DFT results

hexagonal GaN, Ir at an interstitial site, charge +2, spin 1/2, about Cs symmetry, nucleus: Ga with 3 N at 1.86 to 2.08 Å and 1 Ir at 2.33 Å, 2.33 Å from the atom with the most spin, mean of 2 alike by DD-PBE0 on HSE06 geometries (remark: this charge is never the stable one) → CQ(⁶⁹Ga) 62.1 MHz, N↑ − N↓ in the atom's Voronoi cell 0.000 electrons
beta-Ga2O3 (C2/m), W on Ga's site, charge 0, spin 3/2, on the Ga site with 6 O at a mean 2.00 Å, about Cs symmetry, nucleus: Ga with 4 O at 1.83 to 1.87 Å, 3.33 Å from the atom with the most spin by PBEsol on HSE06 geometries → CQ(⁶⁹Ga) 19.0 MHz, N↑ − N↓ in the atom's Voronoi cell 0.005 electrons